First-principles data

Task: estimate the DFT-PBEsol result for a (11-20)-oriented surface of ordered MnAs$_{0.5}$Sb$_{0.5}$ [P-6m2] (film 7.5 angstroms in thickness).
Answer: surface energy 1.2 J/m2

Task: estimate the r2SCAN+SOC result for La-site Ca in La$_{2}$RuNi$_{3}$ [R-3m] (site fraction 1/8).
Answer: substitution energy 0.6 eV

Q: What does optB86b-vdW give for Li$_{8}$Pb$_{3}$ [C2/m]?
A: The density of states within about 0.4 eV of the Fermi level is 0.234 states/eV per atom.

Q: What does hybrid DFT (HSE06) give for ordered Sn$_{0.25}$Ge$_{0.5}$Si$_{0.25}$SeS [P2]?
A: The formation energy is -0.4 eV/atom.

Task: estimate the r2SCAN+D3(BJ) result for a two-dimensional crystal of Sb$_{2}$S$_{2}$Te [R-3m] (1 monolayer).
Answer: formation energy -0.1 eV/atom

Task: estimate the MACE-MPA-0 (machine-learned potential) result for a neutral native N interstitial in ordered Sc$_{0.5}$In$_{0.5}$N [C2/c] (32-atom host supercell, chemical potentials taken from the elemental phases).
Answer: formation energy 2.8 eV

Q: What does hybrid DFT (HSE06) give for the (11-20) surface of LiCrSe2 [R-3m] (7.3 Å film)?
A: The largest spin moment on one atom is 3.199 μB.

Q: What does hybrid DFT (HSE06) give for Zn$_{7}$Se$_{6}$Te [Imm2]?
A: The computed widest gap near the Fermi level is 1.984 eV and the computed gap between filled and empty levels is 1.984 eV.

Task: estimate the DFT (r2SCAN) result for CoAl$_{6}$Ge$_{2}$ [P31m].
Answer: density of states within about 0.4 eV of the Fermi level 0.249 states/eV per atom

Task: estimate the SCAN+rVV10 result for a neutral missing Sc atom in Sc$_{2}$IrAl [P4/mmm] (32-atom host supercell, chemical potentials taken from the elemental phases) (remark: doubtful: it includes the strain energy of another functional's geometry).
Answer: formation energy 2.7 eV

Task: estimate the BEEF-vdW result for Sn-site Al in Pd$_{9}$Sn$_{2}$Bi [P4/mmm] (site fraction 1/4).
Answer: substitution energy -0.5 eV

Task: estimate the DFT (LDA) result for ordered SrZnGe$_{0.5}$Sn$_{0.5}$ [P-6m2].
Answer: density of states within about 0.2 eV of the Fermi level 0.293 states/eV per atom